First-principles data

Compound & Symmetry & Functional & Remark & Total magnetic moment per atom [Bohr magnetons per atom] \\
\hline
cubic InNi$_{4}$Sc & F-43m & r2SCAN & - & 0.00 \\
Mg6AgIn3 & P21/m & r²SCAN+rVV10 & - & 0.00 \\
cubic Mo$_{7}$Ta & Im-3m & r2SCAN & - & 0.00 \\
cubic Ti$_{7}$ZrN$_{8}$ & Fm-3m & r2SCAN & - & 0.00 \\
monoclinic ZrMnPr$_{2}$O$_{6}$ & P2$_{1}$/c & r²SCAN+U & 4f moments left out & 0.00 \\
orthorhombic Sn$_{5}$Ca$_{3}$ & Cmcm & r2SCAN & - & 0.00 \\
monoclinic In$_{2}$Cu$_{2}$TeS$_{3}$ & C2 & r²SCAN+rVV10 & - & 0.00 \\
cubic PtLi$_{2}$H$_{6}$ & Fm-3m & r2SCAN & - & 0.00 \\
tetragonal Al$_{4}$ZnNi & P4/mmm & r2SCAN & - & 0.00 \\
orthorhombic PdMg$_{4}$Y & Pmma & r2SCAN & - & 0.00 \\
tetragonal GaCu$_{2}$BS$_{4}$ & I-4 & r²SCANh & - & 0.00 \\
monoclinic Cd$_{2}$Ag$_{3}$ & C2/m & r2SCAN & - & 0.00 \\
rhombohedral SnZn$_{2}$O$_{4}$ & R-3 & r2SCAN & - & 0.00 \\
tetragonal CoHoGe$_{3}$ & I4mm & r2SCAN & 4f moments left out & 0.00 \\
monoclinic ZnNa$_{2}$Si$_{2}$O$_{6}$ & C2/c & r2SCAN & - & 0.00 \\
BiSb3Te6 & R-3m & HSE06+D3 & - & 0.00 \\
PtCd & P4/mmm & r2SCAN & - & 0.00 \\
Cs2LiNbTe4 & Fddd & r²SCAN+rVV10 & - & 0.00 \\
monoclinic ZrSe$_{3}$ & P2$_{1}$/m & vdW-DF-cx & - & 0.00 \\
SrNi2(AsO4)2 & I41cd & r²SCAN+U & - & 0.00 \\
full-Heusler Pd$_{2}$MgSb & - & r2SCAN & - & 0.00 \\
CsPN2 & C2/c & rev-vdW-DF2 & - & 0.00 \\
tetragonal BeHgSe$_{2}$ & I-42d & r2SCAN & - & 0.00 \\
monoclinic BaCuSe$_{2}$O$_{6}$ & C2/c & r²SCAN+U & - & 0.00 \\
orthorhombic Y$_{5}$Ge$_{2}$Bi$_{2}$ & Cmce & r²SCAN+rVV10 & - & 0.00 \\
SrCaZn & Pnma & r2SCAN & - & 0.00 \\
rhombohedral PtNi$_{8}$Ca$_{3}$ & R-3m & r2SCAN & the magnetic order is undecided & 0.27 \\
Hf4Ni3Rh & Pmm2 & r2SCAN & - & 0.00 \\
trigonal Ta$_{2}$Ni$_{4}$O$_{9}$ & P-3c1 & r2SCAN & - & 0.00 \\
TeSe & P1 & r²SCAN+rVV10 & - & 0.00 \\
orthorhombic ScSbTe$_{3}$ & Pnma & r²SCAN+rVV10 & - & 0.00 \\
monoclinic ZrCu$_{2}$Te$_{3}$ & C2/m & rev-vdW-DF2 & - & 0.00 \\